First-principles data

EuOI in P4/nmm by r²SCAN+rVV10 → formation energy E_f calculated with spin–orbit coupling (SOC) -2.556 eV/atom, electronic density of states N(EF) with SO coupling 0.74 per eV per atom
hcp Au in P63/mmc by r2SCAN → Vzz(Au) 1.74 ×10²¹ V/m², EFG asymmetry (Au) 0.00, Au NQCC (absolute value) 23.0 MHz, highest nuclear quadrupole resonance frequency of gold 11.5 MHz